{"compound": "TiWB2", "space_group": "Amm2", "method": "DFT-r2SCAN", "formation energy [eV/atom]": -0.83}